Computed values

[r2SCAN+U+rVV10] GaInMnBr4 (P21/m, monoclinic): energy above the convex hull = 115 meV/atom, density ρ = 4.19 g/cm³
[r2SCAN+rVV10] Ca3SbP (Pmmn, orthorhombic): 5s orbital population per Sb atom (occupied states) = 1.8, antimony 5s band centre (filled states only, valence band top at zero) = -8.16 eV, 5p orbital population per Sb atom (occupied states) = 4.9, antimony 5p band centre (filled states only, valence band top at zero) = -1.22 eV, 3p orbital population per P atom (occupied states) = 5.0, phosphorus 3p band centre (filled states only, valence band top at zero) = -1.62 eV
[r²SCAN] CuBaP (I41md, tetragonal): energy above the convex hull = 52 meV/atom, cohesive energy (E_coh) = 3.94 eV atom⁻¹, density ρ = 5.54 g/cm³
[r²SCAN] SrIn7Sn4 (P-1): ΔEf = -0.11 eV atom⁻¹
[r2SCAN+U] CoTlFr2F6 (Immm, orthorhombic): ΔEf = -2.50 eV atom⁻¹
[r2SCAN shifted to the HSE06 gap] CuLi6B4O10 (P1, triclinic): refractive index at 589 nm in a direction 22° from the b axis = 1.53, refractive index at 589 nm for light polarized nearly perpendicular to the ab plane = 1.64, refractive index at 589 nm in a direction 36° from the a axis = 1.69
[r²SCAN] In5PdMg6 (Cmmm, orthorhombic): Pd 4d partial density of states at the Fermi level per eV per Pd atom = 0.16, In 5s partial density of states at the Fermi level per eV per In atom = 0.10, In 5p partial density of states at the Fermi level per eV per In atom = 0.44
[r²SCAN] Sr3BiO6 (P21/c): average Sr Bader charge = 1.62 e, average Bi Bader charge = 2.59 e, average O Bader charge = -1.24 e
[r²SCAN] Cd2KCsF6 (P4/mmm, tetragonal): 2p orbital population per F atom (occupied states) = 5.8, fluorine 2p band centre (filled states only, valence band top at zero) = -1.97 eV
[r2SCAN shifted to the HSE06 gap] PuRbF6 (R-3, rhombohedral): refractive index perpendicular to the c axis at 589 nm = 1.57, index of refraction for c-polarized light (589 nm) = 1.60
[r²SCAN] SnHfCa2N4 (P2/m, monoclinic): ΔEf = -1.17 eV atom⁻¹
[r2SCAN+rVV10] MnZnBaSe3 (Cmcm, orthorhombic): minimum Zn–Se interatomic distance = 2.42 Å, minimum Mn–Se interatomic distance = 2.74 Å, minimum Ba–Se interatomic distance = 3.28 Å